Simulation summary

WPd$_2$Au (P4/mmm) / r2SCAN meta-GGA / formation energy -0.06 eV per atom
Mn3IBr7 (Cm) / r2SCAN+U+rVV10 / formation energy -0.91 eV per atom